DFT results

Formula	Symmetry	Case	Theory	Remark	Result
TiCoPdGa	F-43m	-	r2SCAN+rVV10	-	density of states within about 0.4 eV of the Fermi level 0.356 states/eV per atom; spin polarisation near the Fermi level 33.84 %; largest spin moment on one atom 1.638 μB
monoclinic Ta6Nb2CN3	P2/m, monoclinic	Mo_Nb, 1 in every 4 substituted	hybrid DFT (HSE06)	-	density of states within about 0.4 eV of the Fermi level 0.317 states/eV per atom
monoclinic Pt2Pd8Sn	C2/m, monoclinic	(001) slab, 17.8 Å thin film	r2SCAN-L	-	density of states within about 0.2 eV of the Fermi level 1.343 states/eV per atom
rhombohedral YInSe3	R3m, rhombohedral	I_Se (next to 1 In), 1 in every 21 substituted	r2SCAN+D3(BJ)	-	calculated widest gap near the Fermi level 0.845 eV; calculated gap between filled and empty levels 0.000 eV
tetragonal Hf2MnIr	P4/mmm, tetragonal	Ni_Ir, 1 in every 8 substituted	DFT (r2SCAN)	-	lattice constant a 3.198 Å; lattice constant c 6.376 Å; mean distance from the doped site to its 8 nearest neighbours 2.787 Å; change in volume per atom -0.474 %
trigonal MgSc2SnO6	P-3m1, trigonal	(10-10) slab, 8.7 Å thin film	hybrid DFT (HSE06)	-	electron affinity 3.43 eV
trigonal Mo2C	P-31m, trigonal	(10-10) slab, 18.0 Å thin film	DFT (PBEsol)	-	density of states within about 0.2 eV of the Fermi level 0.745 states/eV per atom
tetragonal YSF	-	(100) slab, 14.9 Å thin film	DFT (PBEsol)	-	calculated smallest direct gap 1.530 eV
orthorhombic CoAg2Cu	Pmm2, orthorhombic	Mn_Cu, 12.5% Mn substitution	DFT (r2SCAN)	-	lattice constant a 2.734 Å; lattice constant b 4.487 Å; lattice constant c 4.816 Å; mean distance from the doped site to its 12 nearest neighbours 2.766 Å; change in volume per atom 1.460 %
rhombohedral SrBi2Al2O7	R32, rhombohedral	Pb_Bi, 1 in every 8 substituted	DFT (r2SCAN)	-	substitution energy 1.57 eV
cubic CaLaInGa	F-43m, cubic	(110) slab, 5.3 Å thin film	hybrid DFT (HSE06)	-	calculated band gap 0.00 eV
Ta3Sn	Pm-3n	-	vdW-DF-cx	doubtful: the average over energy may be far from the value at the Fermi level itself, and can even change the other way	density of states within about 0.4 eV of the Fermi level 1.022 states/eV per atom
rhombohedral Co2Sb3	R-3c, rhombohedral	-	DFT (PBEsol)	-	elastic constant C33 162.2 GPa; elastic constant C44 77.22 GPa; Poisson's ratio (Hill average) 0.309; longitudinal speed of sound in a polycrystal 4.694 km/s; transverse speed of sound in a polycrystal 2.466 km/s; elastic Debye temperature 309.5 K
TiRh8	-	(110)-cut slab, ~11 Å thick ({100} of the parent cubic lattice), outermost Rh replaced by Ru	DFT (r2SCAN)	-	calculated band gap 0.00 eV
La4Co2PdAuC2	I4/mmm	-	DFT (r2SCAN)	-	density of states within about 0.4 eV of the Fermi level 0.520 states/eV per atom; shear modulus (Hill average) 37.52 GPa; Young's modulus (Hill average) 100.1 GPa; Poisson's ratio (Hill average) 0.334; longitudinal speed of sound in a polycrystal 4.328 km/s; transverse speed of sound in a polycrystal 2.159 km/s
CuBi	-	sheet	DFT (r2SCAN)	-	density of states within about 0.4 eV of the Fermi level 0.312 states/eV per atom